With HSE12s, we obtain for Pt5Pb (Cmmm) a lowest ω_opt(Γ) (< 0 if imaginary) of 60.60 cm-1.